Calculated properties

## Ag3TeO3F3 (R3)
CAM-B3LYP results
remark: doubtful: it relaxed to a cell whose proportions differ from the given one's by over 8%
computed Eg^dir: 4.868 eV

## Cr2GaC MAX phase (P63/mmc)
SCAN results
D(E) averaged from about 0.2 eV below to about 0.2 eV above EF: 0.718 states/eV per atom

## lanthanum chromium cobalt phosphide La2CrCo3P4 (P-4m2)
DFT (r2SCAN) results
remark: doubtful
volume per atom: 16 Å³ per atom

## intermetallic PuRu (Pm-3m), +2.4% strain applied along the [110] axis
DFT (PBEsol) results
remark: doubtful
ρ: 15.63 g/cm^3
average nearest-neighbor distance: 2.858 Å
shortest Pu nearest-neighbour distance: 2.858 Å
maximum first-shell Pu–neighbour separation r_max: 2.898 Å
average lateral strain: -1.166 %
expt.: unstrained PuRu (CsCl type, Pm-3m): density = 14.87 g/cm³ (from X-ray cell)